First-principles data

## YRhAuAg in Pmmm, #47, Vac_{Rh}⁰ defect, periodic cell with 32 atoms
r²SCAN+SOC results
density of states within about 0.4 eV of the Fermi energy: 0.304 states/eV per atom

## Mg₂Zn₂Al (100) surface in P4/mbm, #127, 13.2 Å thick
LDA results
work function φ: 3.97 eV

## Y5SnS4 in I4/m
MACE-MPA-0 (machine-learned potential) results
E_f: -1.72 eV/atom

## In₂SSeTe, Se_{Te}⁰ defect in a sheet, periodic cell with 35 atoms
r²SCAN results
remark: doubtful
work function φ: 5.46 eV

## ZrRhAs (010) surface in Pnma, #62, 3.9 Å thick
GGA-PBEsol results
work function φ: 4.24 eV

## ScAuAg (110) surface in P4/mmm, #123, 9.9 Å thick
r²SCAN results
work function φ: 4.09 eV

## Ca₄Zn₃In in I4/mmm, #139, Vac_{Zn}⁰ defect (site 2 of 2), periodic cell with 32 atoms
HISS results
density of states within about 0.4 eV of the Fermi energy: 0.535 states/eV per atom

## Hf₃SnSe₆Te₂, ultrathin sheet
HSE06 results
density of states within about 0.4 eV of the Fermi energy: 0.094 states/eV per atom

## CoGaSn in F4̄3m, #216, Si_{Ga} defect, 1 in every 8 substituted
OFR2 results
density of states within about 0.4 eV of the Fermi energy: 0.678 states/eV per atom

## HfIrCuAl (110) surface in F4̄3m, #216, 6.6 Å thick
HSE06 results
work function φ: 4.09 eV

## Ba₂TaAs₃ (100) surface in Cmcm, #63, 6.4 Å thick
r²SCAN results
remark: doubtful
density of states within about 0.2 eV of the Fermi energy: 0.420 states/eV per atom

## CaPd4Ga6 in P-6m2, Al substituting for Ga (11-fold site), 8.33% Al
HSE03 results
density of states within about 0.4 eV of the Fermi energy: 0.301 states/eV per atom

## Co₄CuPt₃Ni₆ in P1, #1
GGA-PBEsol results
density of states within about 0.4 eV of the Fermi energy: 1.210 states/eV per atom
DOS spin polarization near EF: -56.18 %
maximum spin magnetic moment on a single atom: 1.810 Bohr magnetons
mixing enthalpy with respect to C2/m Co₂Pt₂Ni₃ and C2/m Co₂Cu₂Ni₃: 0.827 meV atom⁻¹

## CuI₃ in P1̄, #2, Vac_{I}⁰ defect (site 3 of 3), periodic cell with 32 atoms
HSE06 results
density of states within about 0.4 eV of the Fermi energy: 0.454 states/eV per atom

## Sn3Ge2Si in Cm
r²SCAN results
length of lattice vector a: 14.21 Å
b: 4.303 Å
unit-cell edge length c: 6.103 Å
ρ: 5.214 g/cm3
⟨dNN⟩: 2.526 Å
angle between the a and c axes of the conventional cell: 115.3 deg

## MgB (112̄0) surface in R3̄m, #166, 7.8 Å thick
vdW-DF3-opt1 results
calculated bandgap: 0.00 eV

## Hf₂TiV₂S₁₀ in P3̄m1, #164
HSE06 results
density of states within about 0.4 eV of the Fermi energy: 0.044 states/eV per atom
DOS spin polarization near EF: 45.62 %
maximum spin magnetic moment on a single atom: 1.164 Bohr magnetons

## In₃Ga₂AlN₆ in R3, #146, Pb_{Ga} defect (site 1 of 2), 1 in every 4 substituted
DD-r²SCANH results
remark: doubtful
calculated largest spacing between adjacent energy levels near the Fermi level: 0.519 eV

## Ga₃BN₄ in P4̄3m, #215
rSCAN results
remark: doubtful: it includes the strain energy of another functional's geometry
mixing enthalpy with respect to F4̄3m GaN and F4̄3m BN: 219.8 meV atom⁻¹

## Ti2MnTe6 in C2/m, sheet, 2 layers
r²SCAN+rVV10 results
total magnetic moment per atom: 0.37 μB/atom

## hexagonal uranium sesquinitride (101̄1) surface, 8.3 Å thick
r²SCAN results
remark: doubtful: it includes the strain energy of another functional's geometry
surface energy γ: 1.59 J/m^2

## Y₂PtTe (112̄0) surface in R3m, #160, 8.3 Å thick
r²SCAN+SOC results
remark: doubtful: it includes the strain energy of another functional's geometry
surface energy γ: 1.05 J/m^2

## PtSSe, As_{Se} defect (site 2 of 3) in a sheet, 1 in every 9 substituted
SevenNet-0 (machine-learned potential) results
substitutional energy: 0.20 eV

## MoPt₆Ni₅, film, in (001) orientation,, approximately 11 Å in thickness, {110}-oriented in the parent tetragonal frame, cobalt in place of the outermost nickel
GGA-PBEsol results
⟨dNN⟩: 2.569 Å
geometric thickness (center to center of the outermost atoms): 9.454 Å
minimum distance d_min from a substitution site to any atom in the rest of the slab: 2.532 Å

## VPd5 in Cmmm, (100) surface, 5.8 Å film
GGA-PBEsol results
density of states within about 0.2 eV of the Fermi energy: 1.074 states/eV per atom
maximum spin magnetic moment on a single atom: 1.271 Bohr magnetons

## FePt₂Ni in P4mm, #99, Vac_{Pt}⁰ defect (next to 4 Ni and 8 Pt), 32 atoms per supercell, pure elements as reference
GGA-PBEsol results
energy of formation: 1.61 eV

## Nb₂CuSi₂ in Immm, #71
r²SCAN results
density of states within about 0.2 eV of the Fermi energy: 0.426 states/eV per atom

## VIrCo in P63/mmc, Pt substituting for Co, 1 in 12
r²SCAN+SOC results
density of states within about 0.4 eV of the Fermi energy: 0.717 states/eV per atom

## BaO₆Cl₂ (010) surface in Fdd2, #43, 13.3 Å thick
HSE06 results
EA: 1.06 eV

## Sc3Ru2NiSn3 in P-62m, (10-10) surface, 19.2 Å film
GGA-PBEsol results
surface energy γ: 1.71 J/m^2

## kusachiite (copper bismuth oxide), Ni_{Bi} defect, 1 in every 8 substituted
GGA-PBEsol results
remark: not the ground state; doubtful: the cells may be in different spin or electronic states, so their differences needn't come from the stated change
DOS spin polarization near EF: 4.58 %
total magnetic moment per cell: 2.723 Bohr magnetons

## Zr3Ti3C2N4 in Pmm2, Hf substituting for Zr (next to 6 N), 16.7% Hf
r²SCAN+rVV10 results
density of states within about 0.4 eV of the Fermi energy: 0.330 states/eV per atom